{"compound": "Co4CuRhAl2", "space_group": "Cmmm", "method": "GGA-PBEsol", "DOS near EF (about ±0.2 eV) [states/eV per atom]": 1.239, "spin polarization near EF [%]": -39.14, "largest atomic spin magnetic moment [μ_B]": 0.488, "E_MAE (easy axis > 0) [meV per atom]": -0.055, "magneto-crystalline anisotropy energy (MAE) per volume (positive values favour an easy axis) [MJ/m³]": -0.769, "orbital magnetic moment of the most magnetic element [μ_B]": 0.034}
{"compound": "Co4Ta2Si3Ge", "space_group": "Amm2", "method": "LDA", "DOS near EF (about ±0.2 eV) [states/eV per atom]": 0.525}
{"compound": "Ti2Ir4Ni2B", "space_group": "I4/mmm", "method": "r²SCAN", "second-order elastic constant C33 [GPa]": 384.2, "second-order elastic constant C44 [GPa]": 84.36, "νH": 0.330, "polycrystalline longitudinal elastic wave velocity vl [km s⁻¹]": 5.372, "isotropic aggregate VS [km s⁻¹]": 2.704, "θD^el [K]": 385.1}
{"compound": "La2CoLiC", "space_group": "P4/mmm", "method": "optB88-vdW", "formation energy [eV atom⁻¹]": -0.18}
{"compound": "NbPdSi", "space_group": "Imma", "method": "optB88-vdW", "DOS near EF (about ±0.2 eV) [states/eV per atom]": 0.595}
{"compound": "CsFeF6", "space_group": "R-3m", "method": "rSCAN", "orientationally averaged effective hole mass (harmonic average) [m0]": 5.095, "largest atomic spin magnetic moment [μ_B]": 2.462}
{"compound": "Nb4Au", "space_group": "Fmmm", "system": "+2.4% axial strain in the [001] direction", "method": "GGA-PBEsol", "DOS near EF (about ±0.2 eV) [states/eV per atom]": 0.845, "E(ε) − E(0) [meV per atom]": 5.116, "uniaxial stress (+ tensile, − compressive) [GPa]": 4.376}
{"compound": "Cd2Hg2STe3", "space_group": "P3m1", "system": "-0.5% (0001) biaxial strain", "method": "rev-vdW-DF2", "cell volume per atom [Å³/atom]": 33.7}